Simulation summary

Within r2SCAN, Cl replacing Sc at the Σ11(113)[1-10] symmetric tilt GB of L1_2-Al3Sc (one solute atom per 1.11 nm²) (remark: not checked against measurements; a lower, rearranged form isn't counted) is found to have a ΔW_sep per solute atom (Rice-Wang), solute at the most stable site of either fracture surface, negative for embrittlement of -2.70 eV, a ΔW_sep (solute at its lowest-energy fracture-surface site) of -0.39 J/m2 and an E_seg^FS (substitutional in bulk Al3Sc → lowest-energy site on either fracture surface, negative = bound) of -4.41 eV.

Al impurity at the coincidence-matched Ir(111)/Ta(110) (bcc) heterointerface (one solute atom per 0.77 nm², matched at 6:5 surface cells, rotated by 19.5°, Ta strained by 0.8% and -1.3%) was studied in RPBE (remark: the same calculation in r2SCAN missed its lab check; an idealized interface, with no sites tried inside the Ta; the conductor would break within itself first), where its solute-induced change in the work of separation per solute atom in the Rice-Wang model, solute on the Ta side after fracture (negative = embrittling) equals 1.44 eV.

interstitial B at the coincidence interface of Si-terminated CoSi2(111) with N-terminated WC-type TaN(0001) (one solute atom per 0.86 nm², matched at 7:12 surface cells, rotated by 10.9°, TaN strained by -2.2% and -2.2%) was studied in r2SCAN (remark: this method missed its lab check; an idealized interface, with no sites tried inside the TaN; a lower structure may exist; the clean interface may be only metastable; the conductor would break within itself first; the fracture surfaces are metastable), where its Δ(2γ_int) per solute atom in the Rice-Wang model, solute on the CoSi2 fracture surface (negative = embrittling) equals 1.06 eV and its solute-induced change in the work of separation per unit area, with the solute left on the CoSi2 fracture surface equals 0.20 J/m2.

Within RPBE, interstitial N at the metastable form of the coincidence interface of IrAl(110) with O-terminated α-quartz SiO2(0001) (one solute atom per 1.27 nm², matched at 10:6 surface cells, rotated by 0°, SiO2 strained by 1.4% and -0.6%) (remark: the same calculation in r2SCAN missed its lab check; an idealized interface, with no sites tried inside the SiO2; the partner has distorted; the clean interface may be only metastable; the conductor would break within itself first; the fracture surfaces are metastable; the bare oxygen-rich face may have a lower form) is found to have a Δ(2γ_int) per solute atom in the Rice-Wang model, solute on the IrAl fracture surface (negative = embrittling) of -0.52 eV.

Si at the bcc Mo Σ19 (116)[1-10] symmetric tilt boundary (one solute atom per 0.61 nm²) was studied in r2SCAN (remark: only its sign was checked against measurements), where its ΔW_sep per solute atom (Rice-Wang), solute at the most stable site of either fracture surface, negative for embrittlement equals -0.12 eV and its ΔW_sep (solute at its lowest-energy fracture-surface site) equals -0.03 J/m2.

the Si-doped (10-12)[1-210] symmetric tilt GB in hcp Ru (one solute atom per 0.69 nm²) was studied in r2SCAN (remark: only its sign was checked against measurements), where its ΔW_sep per solute atom (Rice-Wang), solute at the most stable site of either fracture surface, negative for embrittlement equals -0.59 eV and its ΔW_sep (solute at its lowest-energy fracture-surface site) equals -0.14 J/m2.

Cl substituting for Al at the coincidence interface of NiAl(110) with Si-terminated 3C-SiC(111) (one solute atom per 1.16 nm², matched at 10:14 surface cells, rotated by 10.9°, SiC strained by 1.4% and -0.6%) was studied in PBEsol (remark: the same calculation in r2SCAN missed its lab check; an idealized interface, with no sites tried inside the SiC), where its Δ(2γ_int) per solute atom in the Rice-Wang model, solute on the NiAl fracture surface (negative = embrittling) equals -1.11 eV.

Cl substituting for Ni at the coincidence interface of NiAl(110) with Ru(0001) (one solute atom per 0.93 nm², matched at 8:15 surface cells, rotated by 30°, Ru strained by -0.2% and -2.2%) was studied in r2SCAN (remark: this method missed its lab check; an idealized interface, with no sites tried inside the Ru; the conductor would break within itself first), where its Δ(2γ_int) per solute atom in the Rice-Wang model, solute on the NiAl fracture surface (negative = embrittling) equals -3.15 eV and its solute-induced change in the work of separation per unit area, with the solute left on the NiAl fracture surface equals -0.54 J/m2.

Cl at the Ir/TaN coincidence phase boundary, (111) plane of Ir against the Ta-terminated (0001) plane of WC-type TaN (one solute atom per 1.02 nm², matched at 16:13 surface cells, rotated by 13.9°, TaN strained by 2.7% and 2.7%) was studied in PBEsol (remark: the same calculation in r2SCAN missed its lab check; an idealized interface, with no sites tried inside the TaN; the conductor would break within itself first), where its solute-induced change in the work of separation per solute atom in the Rice-Wang model, solute on the Ir side after fracture (negative = embrittling) equals -4.71 eV.

Cl substituting for Al at the coincidence interface of Al-terminated θ-CuAl2(001) with O-terminated α-quartz SiO2(0001) (one solute atom per 1.08 nm², matched at 3:5 surface cells, rotated by 15°, SiO2 strained by 3.5% and -0.4%) was studied in RPBE (remark: the same calculation in r2SCAN missed its lab check; an idealized interface, with no sites tried inside the SiO2; the partner has distorted; the fracture surfaces are metastable; the conductor would break within itself first; the bare oxygen-rich face may have a lower form), where its Δ(2γ_int) per solute atom in the Rice-Wang model, solute on the CuAl2 fracture surface (negative = embrittling) equals -0.53 eV.

Sn substituting for Cu at the (211) twin boundary in θ-CuAl2 (one solute atom per 0.74 nm²) was studied in r2SCAN (remark: not checked against measurements; a lower, rearranged form isn't counted), where its ΔW_sep per solute atom (Rice-Wang), solute at the most stable site of either fracture surface, negative for embrittlement equals -2.32 eV, its ΔW_sep (solute at its lowest-energy fracture-surface site) equals -0.50 J/m2 and its E_seg^FS (substitutional in bulk CuAl2 → lowest-energy site on either fracture surface, negative = bound) equals -2.69 eV.

Re at the Mo/TaN coincidence phase boundary, (110) plane of Mo against the Ta-terminated (0001) plane of WC-type TaN (one solute atom per 1.05 nm², matched at 15:14 surface cells, rotated by 0.4°, TaN strained by 1.4% and -0.7%) was studied in r2SCAN (remark: this method missed its lab check; an idealized interface, with no sites tried inside the TaN; the host has moments that may be an artifact), where its solute-induced change in the work of separation per solute atom in the Rice-Wang model, solute on the Mo side after fracture (negative = embrittling) equals 0.27 eV and its areal change in interface separation energy caused by the solute, solute left on the Mo surface equals 0.04 J/m2.

Within RPBE, interstitial F in the Σ9 (221)[1-10] symmetric tilt GB of CsCl-structure NiAl (one solute atom per 0.74 nm²) (remark: not checked against measurements; the cut leaves faces that lie above the crystal's plain ones) is found to have a Rice-Wang strengthening energy per solute atom (positive = strengthening, negative = embrittling), solute left at its as-cleaved site of -1.78 eV.

substitution of Si by Cl at the coherent interface formed by C54 TiSi2(001) and the O-terminated (0001) surface of α-quartz SiO2 (one solute atom per 0.59 nm², matched at 1:1 surface cells, rotated by 0.1°, SiO2 strained by -2.9% and -3.4%, with a the shortest axis and c the longest) was studied in PBEsol (remark: the same calculation in r2SCAN missed its lab check; an idealized interface, with no sites tried inside the SiO2; the fracture surfaces are metastable; the conductor would break within itself first; the bare oxygen-rich face may have a lower form), where its Δ(2γ_int) per solute atom in the Rice-Wang model, solute on the TiSi2 fracture surface (negative = embrittling) equals -1.91 eV.

Within PBEsol, Cl at the Σ9 (111)/(-1-15)[1-10] asymmetric tilt grain boundary in fcc Cu (one solute atom per 1.00 nm²) (remark: only its sign in r2SCAN was checked against measurements) is found to have a Rice-Wang strengthening energy per solute atom (positive = strengthening, negative = embrittling), solute left at its as-cleaved site of -2.22 eV.

Within PBEsol, interfacial N in the Ir(111)/Ti-TiN(111) coincidence interface (Ti-terminated TiN) (one solute atom per 1.02 nm², matched at 16:13 surface cells, rotated by 13.9°, TiN strained by 0.8% and 0.8%) (remark: the same calculation in r2SCAN missed its lab check; an idealized interface, with no sites tried inside the TiN; the conductor would break within itself first) is found to have a solute-induced change in the work of separation per solute atom in the Rice-Wang model, solute on the Ir side after fracture (negative = embrittling) of -0.46 eV.

Within RPBE, interstitial F at the (101) twin boundary in C54 TiSi2 (one solute atom per 0.80 nm², with a the shortest axis and c the longest) (remark: not checked against measurements) is found to have a ΔW_sep per solute atom (Rice-Wang), solute at the most stable site of either fracture surface, negative for embrittlement of -4.26 eV.

Within RPBE, Ga at the Σ9 (221)[1-10] symmetric tilt grain boundary in fcc Al (one solute atom per 0.96 nm²) (remark: only its sign in r2SCAN was checked against measurements) is found to have a ΔW_sep per solute atom (Rice-Wang), solute at the most stable site of either fracture surface, negative for embrittlement of -0.28 eV.

Within PBEsol, Ti at the Σ5 (210)[001] symmetric tilt grain boundary in fcc Rh (one solute atom per 0.81 nm²) (remark: only its sign in r2SCAN was checked against measurements) is found to have a ΔW_sep per solute atom (Rice-Wang), solute at the most stable site of either fracture surface, negative for embrittlement of -0.20 eV.

Within RPBE, Pb-doped Σ7 (321)[-111] symmetric tilt grain boundary in fcc Au (one solute atom per 0.95 nm²) (remark: only its sign in r2SCAN was checked against measurements) is found to have a ΔW_sep per solute atom (Rice-Wang), solute at the most stable site of either fracture surface, negative for embrittlement of -0.72 eV.

P_Si substitutional defect at the coincidence-site interface of tetragonal-phase MoSi2(110) and Ti-terminated TiN(111) (one solute atom per 0.71 nm², matched at 4:9 surface cells, rotated by 0.1°, TiN strained by 0.9% and 0.6%) was studied in r2SCAN (remark: this method missed its lab check; an idealized interface, with no sites tried inside the TiN; the conductor would break within itself first), where its Δ(2γ_int) per solute atom in the Rice-Wang model, solute on the TiN fracture surface (negative = embrittling) equals -0.75 eV and its solute-induced change in the work of separation per unit area, with the solute left on the TiN fracture surface equals -0.17 J/m2.

Ti on the Co site at the Σ11 (113)[1-10] symmetric tilt grain boundary in fluorite CoSi2 (one solute atom per 0.94 nm²) was studied in RPBE (remark: not checked against measurements; the fracture surfaces are metastable), where its Rice-Wang strengthening energy per solute atom (positive = strengthening, negative = embrittling), solute left at its as-cleaved site equals -0.61 eV.

fcc Ir Σ3(111)[1-10] symmetrical tilt grain boundary with C solute (one solute atom per 0.77 nm²) was studied in r2SCAN (remark: only its sign was checked against measurements), where its Rice-Wang strengthening energy per solute atom (positive = strengthening, negative = embrittling), solute left at its as-cleaved site equals -0.69 eV and its change in ideal work of separation per area, solute remaining where cleavage leaves it equals -0.14 J/m2.

interstitial O at the coincidence interface of Si-terminated CoSi2(111) with bcc Ta(110) (one solute atom per 1.22 nm², matched at 5:8 surface cells, rotated by 24.7°, Ta strained by 0.5% and -1.5%) was studied in r2SCAN (remark: this method missed its lab check; an idealized interface, with no sites tried inside the Ta; the conductor would break within itself first), where its solute-induced change in the work of separation per solute atom in the Rice-Wang model, solute on the Ta side after fracture (negative = embrittling) equals -1.51 eV and its areal change in interface separation energy caused by the solute, solute left on the Ta surface equals -0.20 J/m2.

Within RPBE, the Σ3 [1-10](112) symmetric tilt grain boundary in RuAl of CsCl type, doped with O on an interstitial site (one solute atom per 0.87 nm²) (remark: not checked against measurements) is found to have a ΔW_sep per solute atom (Rice-Wang), solute at the most stable site of either fracture surface, negative for embrittlement of -2.16 eV.

Within r2SCAN+rVV10, Zn at the coincidence interface of Cu(111) with two sheets of graphene (one solute atom per 0.66 nm², matched at 12:13 surface cells, rotated by 16.1°, graphene strained by -1.5% and -1.5%) (remark: the same calculation in r2SCAN missed its lab check; an idealized interface, with no sites tried inside the graphene) is found to have a Rice-Wang cohesion enhancement per segregant atom on the graphene fracture face (negative values indicate embrittlement) of 2.01 eV and a change in the work of separation per area (solute on the graphene fracture surface) of 0.49 J/m².

interfacial P in the Ru(0001)/β-Si3N4(0001) coincidence-lattice supercell (one solute atom per 1.58 nm², matched at 25:3 surface cells, rotated by 30°, Si3N4 strained by 2.6% and 2.6%) was studied in r2SCAN (remark: this method missed its lab check; an idealized interface, with no sites tried inside the Si3N4; includes a transfer of charge that parted faces wouldn't have), where its Δ(2γ_int) per solute atom in the Rice-Wang model, solute on the Si3N4 fracture surface (negative = embrittling) equals 1.37 eV and its solute-induced change in the work of separation per unit area, with the solute left on the Si3N4 fracture surface equals 0.14 J/m2.

Within PBEsol, Mn-segregated Cu(001)/TiN(001) coincidence interface (one solute atom per 0.83 nm², matched at 13:9 surface cells, rotated by 33.7°, TiN strained by 1.5% and 1.5%) (remark: the same calculation in r2SCAN missed its lab check; an idealized interface, with no sites tried inside the TiN) is found to have a solute-induced change in the work of separation per solute atom in the Rice-Wang model, solute on the Cu side after fracture (negative = embrittling) of 0.61 eV.

Within RPBE, substitutional W on the Ir site at the Σ3 (112)[1-10] symmetric tilt grain boundary of CsCl-type IrAl (one solute atom per 0.88 nm²) (remark: not checked against measurements) is found to have a Rice-Wang strengthening energy per solute atom (positive = strengthening, negative = embrittling), solute left at its as-cleaved site of 0.96 eV.

Within r2SCAN, solute S at the coherent Ir(111)/Ru(0001) heterointerface (one solute atom per 0.77 nm², matched at 1:1 surface cells, rotated by 0°, Ru strained by 0.5% and 0.5%) (remark: this method missed its lab check; an idealized interface, with no sites tried inside the Ru; the conductor would break within itself first) is found to have a solute-induced change in the work of separation per solute atom in the Rice-Wang model, solute on the Ir side after fracture (negative = embrittling) of -4.78 eV and an areal change in interface separation energy caused by the solute, solute left on the Ir surface of -1.00 J/m2.

interstitial N at the coincidence interface of Al-terminated θ-CuAl2(001) with TiN(001) (one solute atom per 0.72 nm², matched at 1:4 surface cells, rotated by 0°, TiN strained by 0.3% and 0.3%) was studied in PBEsol (remark: the same calculation in r2SCAN missed its lab check; an idealized interface, with no sites tried inside the TiN), where its Δ(2γ_int) per solute atom in the Rice-Wang model, solute on the CuAl2 fracture surface (negative = embrittling) equals -0.02 eV.

the Cu-doped coincidence interface between Ru(0001) and Ti(0001) (one solute atom per 1.01 nm², matched at 16:13 surface cells, rotated by 13.9°, Ti strained by 2.2% and 2.2%) was studied in PBEsol (remark: the same calculation in r2SCAN missed its lab check; an idealized interface, with no sites tried inside the Ti; the conductor would break within itself first), where its solute-induced change in the work of separation per solute atom in the Rice-Wang model, solute on the Ti side after fracture (negative = embrittling) equals -0.19 eV.